First-principles data

Formula & Space group & System & Method & Result \\
\hline
Hf3Si4Ta4Ti & Amm2 & -2% axial strain in the [010] direction & r2SCAN meta-GGA & lattice constant a 5.386 Å; lattice constant b 5.276 Å; lattice constant c 14.52 Å; density 11.43 g/cm³; mean distance to the nearest neighbour 2.682 Å; shortest distance from Hf to its first shell of neighbours 2.696 Å \\
Hf3Te2 & I4/mmm & - & r2SCAN+D3(BJ) & volume 24.6 Å³/atom \\